{"formula": "C-for-Si substitutional defect at the coincidence heterointerface between C54 TiSi₂(001) and two stacked graphene sheets", "case": "area per solute 0.59 nm², surface cells matched 1:4, θ = 0.1°, ε_graphene = -2.8% and -3.4%, a < b < c convention", "xc": "r2SCAN+rVV10", "remark": "not checked against measurements; an idealized interface, with no sites tried inside the graphene", "segregation energy from its most stable form, off the lattice sites beside an empty Si site, in bulk TiSi2 (negative if bound) (most stable site) [eV]": -2.20}
{"formula": "amorphous-phase Ga₂O₃", "case": "O atom (bonded to 3 Ga; 2.54 Å from the defect) at an O vacancy (charge 0; the missing O was bonded to 4 Ga; nearest metals Ga at 2.0 Å, Ga at 2.1 Å, Ga at 2.3 Å, Ga at 2.3 Å and Ga at 3.1 Å)", "xc": "HSE06 on r2SCAN geometries", "remark": "such values missed their lab check; a learned potential made the glass", "¹⁷O quadrupolar coupling constant C_Q [MHz]": 4.18}
{"formula": "step NH₃* + F* → NH₂* + HF* on NiAl(100) with Al termination", "xc": "RPBE//rev-vdW-DF2", "remark": "a lower minimum lies just before the saddle; a reactant or product has no intact minimum", "barrier height from the separately adsorbed reactants [eV]": 1.81}
{"formula": "(V_O + H) complex near the interface of an amorphous Al₂O₃ layer on SnO(001)", "case": "depth in SnO = 2.7 Å, relative to interface 1", "xc": "HISS", "remark": "one site in one model; one charge is only metastable; the passivant doesn't stay bonded at the defect; includes a wider rearrangement of the stack; an unsure charge correction; the same calculation in HSE06 missed its lab check", "E(+2/+1) − EV, with EV of SnO [eV]": 0.88, "E(+1/0) − EV, with EV of SnO [eV]": 2.71}